Calculated properties

[r2SCAN] amorphous InGaZnO4, Zn atom (bonded to 4 O and 1 H; to 5 O without the defect; 1.77 Å from the defect) at an O vacancy holding one H (charge -1; as H on metal; the missing O was bonded to 2 In and 1 Zn; nearest metals In at 1.8 Å, In at 1.9 Å, Zn at 2.2 Å, Ga at 2.8 Å and Ga at 3.0 Å) (remark: not checked against measurements; a learned potential made the glass; the structure isn't a minimum in HSE06; it may ionize in a larger cell; metals trap two of the electrons, and in HSE06 such forms are almost never as stable as charge +1; without the cell's charged background, about 0.2 eV higher per unit of positive charge; with the core hole its sign may differ): initial-state Zn 1s core-level shift (CLS) from the mean Zn binding energy in the defect-free film = -0.22 eV, Zn 1s binding energy shift in the initial-state approximation, relative to the same atom without the defect = 0.28 eV
[TASK] V_O defect in the vicinity of the interface between a-Al2O3 and the (11-20) surface of ZnO, distance from interface 1 into the ZnO: 0.5 Å (remark: one site in one model; shallow levels aren't counted): charge state with minimum formation energy at the ZnO VBM = 2 e, thermodynamically stable charge state at E_F = E_CBM in ZnO = 0.00 e
[HSE06] sapphire (alumina), complex formed by C incorporated on the Al sublattice and Si incorporated on the Al sublattice, most stable geometry for each charge state (remark: not checked against measurements): minimum principal component of the elastic dipole tensor, charge state +2, Fermi level at the valence band maximum (positive for expansion) = -12.6 eV, middle eigenvalue of the elastic dipole tensor, charge state +2, E_F at the valence band maximum (positive for lattice expansion) = -12.6 eV, largest eigenvalue of the defect force-dipole tensor at charge +2, with the Fermi level at the valence band edge (positive when the defect expands the lattice) = 17.1 eV
[HSE06 ΔSCF] monoclinic HfO2(001) on amorphous SiO2, Si atom (bonded to 3 O at 1.60 to 1.63 Å and 1 Si at 2.37 Å; 1.3 Å from the defect's centre; 4.0 Å into the amorphous SiO2 from the interface) at an O vacancy (charge 0; 4.6 Å into the amorphous SiO2 from the interface) in a stack (remark: atoms' shifts narrowly missed their lab check; one small model of the interface; the frozen core made Si's shifts 12% too large in test molecules): Si 2p binding energy shift relative to the average inside the defect-free amorphous SiO2 = -1.20 eV
[r²SCAN+rVV10] short-circuited RuO2(100)/Hf0.5Zr0.5O2(001)/RuO2(100) capacitor with a polar Pca2_1 film and O-terminated electrodes, 8 cation planes thick, ordered alloy, rutile RuO2 strained to fit the film, abrupt single-domain model, polarization counted from cubic fluorite, with 1/2 O removed and 1/2 F added for each outermost cation at its top interface, polarized away from the top interface (remark: not checked against measurements; sensitive to spin): D (mid-film) = 38.4 μC cm⁻²
[r²SCAN+rVV10] K adatom on free-standing monolayer GaSe (remark: depends on the cell's size; not checked against measurements): binding energy of the free neutral atom to the sheet (positive if bound) = 1.19 eV
[r²SCAN on r²SCAN+rVV10 geometries] β-Si3N4(0001) with 6.0 NH2 and 6.0 NH per nm², Ta atom (in C12H29N3Ta; bonded to 3 N, and to N of the surface) of the adsorbed product of the step N-H* + Ta(NtBu)(NEt2)3 → N-Ta(NtBu)(NEt2)2* + HNEt2, coverage 0.67 per nm² (remark: the product may have lower forms): ground-state Bader charge of Ta = 2.44 e, Bader charge of Ta with the core hole (hole charge included) = 2.20 e, core-hole-induced increase in the adsorbate's Bader electron count (overestimates CT) = 0.31
[r²SCAN with a full core hole] non-crystalline In-Zn oxide of metal composition In:Zn = 2:1, O atom (neighbours Zn at 1.96 Å (which has 4 O), In at 2.16 Å (5 O), In at 2.31 Å (5 O), In at 2.38 Å (6 O); 2.37 Å from the defect) at an O vacancy (charge +2; the missing O was bonded to 4 In; nearest metals In at 2.0 Å, In at 2.1 Å, In at 2.3 Å, In at 2.6 Å and In at 3.4 Å), broadening width 1 eV, energies corrected to reproduce the experimental peak in ZnO (remark: not checked against measurements; a learned potential made the glass): oxygen K-edge photoabsorption cross section at peak 1 of 3 = 0.93 Mb, O K-edge XAS intensity at the top of peak 2 of 3 (as a cross section) = 0.63 Mb, O K-edge XANES peak cross-section (peak 3 of 3) = 0.38 Mb
[r²SCAN+rVV10] hydroxylated m-HfO2(-111) (2.3 terminal OH and 2.3 μ-OH per nm²), band of the bend of OH bonded to two Hf (mixed with the antisymmetric Hf-O stretch of O bonded to two Hf; the 4th highest in wavenumber of 4 such; one mode per cell) at the reacting site after the step O-H* + Hf(OMe)4 → O-Hf(OMe)3* + MeOH, 1.3 nm² supercell (remark: such values missed their lab check in r2SCAN+rVV10; the product may have lower forms): ω_harm = 772 cm^-1
[r²SCAN+rVV10] 8-formula-unit perovskite BaTiO3 cell containing 1 Al and 1 Nb in place of Ti atoms, minimum-energy configuration among those examined, no residual stress, sp. gr. Cm (remark: not checked against measurements): Ti-site ECoN = 5.4, maximum Ti displacement from the ideal position = 0.17 Å, avg. bond distance for Nb = 1.998 Å, minimum bond length around Nb = 1.978 Å, Nb-site ECoN = 6, maximum Nb displacement from the ideal position = 0.05 Å
[r²SCAN+rVV10] (001)-oriented anatase-phase TiO2 with HBr adsorbed on its previously bare surface at an areal density of 3.1 nm⁻², surface unit cell of 1.28 nm² (remark: a rebuilt layer, which a real surface needn't reach; the starting surface has a lower form): mean atoms-in-molecules (AIM) charge by Bader partitioning for added H with O coordination number 1 = 0.62 e, average H–O bond length of added H bonded to 1 O = 0.983 Å
[transition-state theory on rev-vdW-DF2//r²SCAN+rVV10] hydroxylated α-cristobalite SiO2(101) (4.9 OH/nm², single silanols), etch step (*NH)Si(CH3)3 + H2O(g) → *NH2 + Si(CH3)3(OH)(g) (H2O breaking the last Si-N back bond), 1.63 nm² supercell (remark: r2SCAN+rVV10 missed its lab check on barriers; a lower path may exist): log10 of the rate of passage through the TS in s⁻¹ per free site from the gas-phase reactant at 1 Torr and 25 °C = -9.6, log10 of the rate of passage through the TS in s⁻¹ per free site from the gas-phase reactant at 1 Torr and 250 °C = -5.2, log10 of the rate of passage through the TS in s⁻¹ per free site from the gas-phase reactant at 1 Torr and 600 °C = -2.8, log10 of the rate constant in s⁻¹ for reaction from the adsorbed state at 25 °C = -9.3, log10 of the rate constant in s⁻¹ for reaction from the adsorbed state at 250 °C = -0.6, log10 of the rate constant in s⁻¹ for reaction from the adsorbed state at 600 °C = 4.0